DFT results

Task: estimate the rev-vdW-DF2 result for an ordered monolayer of the thiol C6H6S (R-SH → RS* + H*, R = phenyl, H* on a surface anion) on clean RuO₂(110) (molecules packed at 3.4 per nm², 2 to a cell) (remark: this kind of calculation missed its lab check; r2SCAN+rVV10's magnetism here may be an artefact; such tilts were far too large; without spin, though the layer may be magnetic).
Answer: mean tilt of the tails from the surface normal 44 degrees

Q: What does HSE06//r²SCAN+rVV10 give for the reaction HBr(g) → HBr(surface, split or whole) on HBr/Si(100) at a coverage of 5.1 HBr per nm², starting from the clean p(2×2) buckled-dimer surface (lateral cell area of 1.18 nm²) (remark: r2SCAN+rVV10 missed its lab check on metals; a rebuilt layer, which a real surface needn't reach)?
A: The mean reaction energy (from 3.4 per nm² up to this coverage) is -0.63 eV.